crystal, symmetry, system, theory, remark, result
B substituting for Si at the coincidence interface of tetragonal MoSi2(110) with Si-terminated 3C-SiC(111), -, "one solute atom per 0.71 nm², matched at 4:9 surface cells, rotated by 0.1°, SiC strained by -2% and -2.3%", r²SCAN, "not checked against measurements; an idealized interface, with no sites tried inside the SiC", free-surface segregation energy from a substitutional site in bulk MoSi2 (negative if bound) (solute on the MoSi2 fracture surface) -0.36 eV
Ca-Sn co-doped wurtzite GaN with 4.17% Ca and 4.17% Sn on the cation sites, -, "zero external stress, random alloy modelled by one Ga44Ca2Sn2N48 SQS", r2SCAN+rVV10, not checked against measurements, longitudinal sound speed along c at open circuit 7.82 km/s
bare tungsten (110) substrate, -, "band of the antisymmetric W-C stretch of C bonded to O and three W (one mode per cell) at the reacting site after the step Ru(dmbd)(CO)3 → Ru(dmbd)(CO)2* + CO* (dmbd = 2,3-dimethylbutadiene), A_cell = 1.1 nm²", r2SCAN+rVV10, not checked against measurements; the product may have lower forms, "infrared intensity (per cell, field normal to the surface) 0.4 km/mol"
aqueous-phase reaction of H2O with Ge(OH)F2-GeH3 (Ge cluster model) that breaks the Ge-Ge bond, -, "pure water, 3 explicit water molecules added, via the associative pathway", ωB97M-V/SMD//B3LYP-D4, "this method missed its lab check; in ωB97M-V/SMD it lies below a neighboring minimum, so is no barrier from that side", "Gibbs energy of the third transition state relative to the separated reactants (H transfer, 25 °C) 175.2 kJ/mol"
amorphous indium gallium zinc oxide with an atomic ratio of In:Ga:Zn = 5:1:3, -, "In atom (with a share of the trapped electrons; neighbours O at 2.14, 2.26, 2.28, 2.34 and 2.39 Å; nearest metal In at 2.86 Å; 2.01 Å from the defect) at an O vacancy holding one H (charge -1; as H on metal; the missing O was bonded to 3 In and 1 Zn; nearest metals In at 2.0 Å, In at 2.0 Å, Zn at 2.3 Å, In at 2.5 Å and In at 3.7 Å)", r²SCAN, "not checked against measurements; a learned potential made the glass; it may ionize in a larger cell; metals trap two of the electrons, and in HSE06 such forms are almost never as stable as charge +1; without the cell's charged background, about 0.2 eV higher per unit of positive charge; with the core hole its sign may differ", initial-state In 1s binding-energy shift (relative to its element's mean in the defect-free film) 0.16 eV; initial-state In 1s binding-energy shift (relative to the same atom without the defect) 0.24 eV
CaAu2, "Imma, orthorhombic", "(110) surface orientation, in-plane transport direction orthogonal to [1-11], no grain boundaries, purely diffuse surface scattering", r2SCAN + a Boltzmann size-effect model, not checked against measurements; its bulk resistivity comes from a calculation that missed its lab check, square-wire resistivity at 295 K (5 nm wide) 50.7 μΩ cm; square-wire resistivity at 295 K (10 nm wide) 31.9 μΩ cm; square-wire resistivity at 295 K (20 nm wide) 22.5 μΩ cm
dissociation of adsorbed NbF5 into adsorbed NbF4 and adsorbed F on the Si-terminated (10-12) surface of NbSi2 precovered with 13.7 F per nm², -, lateral cell area: 1.53 nm², harmonic transition-state theory on rev-vdW-DF2, "this method missed its lab check on clean surfaces' barriers; the surface itself rearranges; an adsorbed state may be short-lived; it may split as it lands; the layer rearranges into a higher form than its reference, and a lower one may exist; may include a further rebuilding of the surface; no saddle, and the path may rise further; may be too fast, as any rise to the separated fragments isn't counted", log10 of the forward rate constant in s⁻¹ (200 °C) -19.6; log10 of the forward rate constant in s⁻¹ (300 °C) -14.5; log10 of the forward rate constant in s⁻¹ (400 °C) -10.9
cubic Y2O3, Ia-3, "interstitial H next to interstitial O, charge -1, C1 symmetry, local vibrational mode: the 2nd highest of 5, a bend or wag of H across its bond to O", RPBE at r2SCAN's lattice, -, harmonic wavenumber 1656 cm-1
ZnF2 (110) surface, -, "ligand transfer F* + NbCl5 → Cl* + NbFCl4, which hands Cl to a top Zn atom (originally bonded to 5 F), A = 1.65 nm² per surface cell", ωB97M-V//r2SCAN+rVV10, not checked against measurements, "adsorption energy before reaction (negative if bound) -1.69 eV; reaction energy (from the separated reactants to the adsorbed products, before desorption) -1.87 eV; reaction energy (from the separated reactants to the separated products, in the surface's lowest form found) -0.57 eV"
the gas-phase ion-pair formation e⁻ + InCp3 → InCp2⁺ (rearranged) + Cp⁻ + e⁻, -, -, B2GP-PLYP-D3(BJ)//ωB97X-D3(BJ), not checked against measurements, thermochemical threshold energy at 0 K 6.58 eV
a single W adatom on Ta(110) under 1.5% of biaxial tension, -, -, r2SCAN+rVV10, -, distance to the nearest Ta atom (at the easiest hop's saddle) 2.43 Å; height above the clean surface's outermost atom (at the easiest hop's saddle) 1.80 Å; Bader charge (at the easiest hop's saddle) -0.59 e; magnitude of its Hirshfeld spin moment (at the easiest hop's saddle) 0.53 μB
H-terminated Ge(100)-(2×1) with one H per dimer atom, -, "reaction Ge-H* + TiCl4 → Ge-Cl* + TiHCl3 (ligand's swap with surface hydrogen), lateral cell area of 1.28 nm²", transition-state theory on r2SCAN+rVV10, not checked against measurements; the products lie above the transition state, "log10 of the rate of crossing the barrier in s⁻¹ (from the gas at 1 Torr, per free site, 100 °C) -8.9; log10 of the rate of crossing the barrier in s⁻¹ (from the gas at 1 Torr, per free site, 200 °C) -6.7; log10 of the rate of crossing the barrier in s⁻¹ (from the gas at 1 Torr, per free site, 300 °C) -5.3; log10 of the rate of crossing the barrier in s⁻¹ (from the gas at 1 Torr, per free site, 400 °C) -4.3; log10 of the rate constant of crossing the barrier in s⁻¹ (from the adsorbed state, 100 °C) -2.8; log10 of the rate constant of crossing the barrier in s⁻¹ (from the adsorbed state, 200 °C) 0.4"
the aqueous oxidation of the Ge-Si bond of Ge(SiH3)3-SiH3 (a cluster model of SiGe) by H2O2 with F⁻, -, "3 further explicit waters, etchant at 1 mol/L, its parts already together, a third alternative to the lowest path found, multistep oxidation", PBE0-D3(BJ)/SMD//B3LYP-D4, this method missed its lab check; ωB97M-V's barriers for Ge and SiGe are far above those from measured etch rates, Gibbs energy barrier at 25 °C (largest rise from the reactants or any minimum reached first) 83.9 kJ/mol
wurtzite AlN with Fe on 25% of the cation sites, -, "stress-free, one quasi-random Al36Fe12N48 cell", r2SCAN+rVV10, an electronic state is unsure, density 3.733 g/cm³
dissociation of adsorbed SiH4 into SiH3* and H* on the Ni/Si-terminated (111) surface of NiSi at an EtCp precoverage of 1.9 nm⁻², -, lateral cell area: 1.54 nm², rev-vdW-DF2, this method missed its lab check on clean surfaces' barriers; the saddle has no imaginary mode on a rigid slab; the clean surface's cell may differ in width; the clean surface's value is doubtful; it binds differently on the clean surface, "energy of the transition state less that on the clean surface, both relative to the gas -0.03 eV"
aqueous reaction H3PO4 + In(OH)2(NHInF2(H2O))(H2O) → P(O)(OH)2(OInF2(H2O)) + In(OH)2(NH2)(H2O), -, "in pure water, 1 M undissociated molecules, continuum solvation only", r2SCAN-D4/SMD//B3LYP-D4, checked against only a few measurements, Gibbs energy of reaction at 25 °C -23.3 kJ/mol
wurtzite GaN, "P6_3mc, hexagonal", "Mn-S pair (Mn(Ga)–S(N)), charge 0, Cs symmetry, local vibrational mode: the 3rd highest of 3, mainly a stretch of Mn-S, in a phonon gap", r²SCAN, "its lab check passed, but had no case like this", harmonic wavenumber 392 cm-1; harmonic wavenumber (³⁴S in place of ³²S at the defect's S) 384 cm-1
zinc blende SiGe, -, "O-O pair (O(i)–O(i)), an ordered alloy, charge 0, Cs symmetry, local vibrational mode: the 3rd highest of 7, shared by the defect's O and O", HSE06 at r2SCAN's lattice, -, "harmonic wavenumber (64-site cell, one k-point) 606 cm-1"
"diffusion of Sn along the Rh(111)–α-quartz SiO2(0001) coincidence boundary, SiO2 being O-terminated", -, "13:4 coincidence cell, rotation angle 13.9°, SiO2 strained by -1.5% and -1.5%", RPBE, the same calculation in r2SCAN missed its lab check; an idealized interface, energy of the substitutional Sn above the most stable state of Sn there 0.00 eV; energy of the pair of substitutional Sn and a vacancy on Rh sites above the most stable state of Sn there 0.12 eV
wurtzite AlN, -, "Li-O pair (Li(Al)–O(N)), charge +1, spin 1, about Cs symmetry, nucleus: N with 3 Al at 1.86 Å and 1 Li at 1.98 Å, 3.28 Å from the atom with the most spin", HSE06, -, principal ¹⁴N hyperfine value (smallest in size) 1.62 MHz; principal ¹⁴N hyperfine value (middle in size) 2.89 MHz; principal ¹⁴N hyperfine value (largest in size) 11.0 MHz; core-polarization part of the isotropic ¹⁴N hyperfine coupling -3.39 MHz
alpha-As2Te3, C2/m, "interstitial Si, with the pure elements as reservoirs", HSE06, a lower state may be missing; not checked against measurements, formation energy with Fermi level at valence band top (charge +4) -0.22 eV
monoclinic ZrO2, P21/c, "interstitial Zr, net spin 0 μB at charge 0 and 1 μB at charge -1, in a metastable form at charge 0", HSE06, one vibration describes it poorly; such values missed their lab check, "Huang Rhys factor (charge 0, from the geometry of charge -1) 32; effective phonon energy (charge 0, along the 0/-1 configuration coordinate) 14 meV; effective phonon energy (charge -1, along the 0/-1 configuration coordinate) 21 meV"
WSi2, "I4/mmm, tetragonal", "Fe incorporated on the Si sublattice (Fe(Si)), chemical potentials bounded by the elemental phases or spontaneous vacancy formation, competing compounds not considered", optB86b-vdW on r2SCAN geometries, not checked against measurements; may not be converged with the cell's size, "solution energy (W-rich, Fe from bulk Fe) 1.24 eV; solution energy (Si-rich, Fe from bulk Fe) 1.70 eV"
amorphous oxide of In and Ga in the atomic ratio 1:5, -, "O atom (bonded to 3 Ga; 2.50 Å from the defect) at an O vacancy (charge 0; the missing O was bonded to 4 Ga; nearest metals Ga at 1.9 Å, Ga at 1.9 Å, Ga at 2.4 Å, Ga at 2.8 Å and Ga at 3.1 Å)", HSE06 on r2SCAN geometries, such values missed their lab check; a learned potential made the glass; includes a lasting rearrangement of the glass, quadrupole coupling C_Q of ¹⁷O 5.45 MHz